Calculated properties

## hydrogen adatom on the (110) surface of tungsten
rev-vdW-DF2 results
shortest interfacial H–W bond, adsorbate H to surface W: 1.92 Å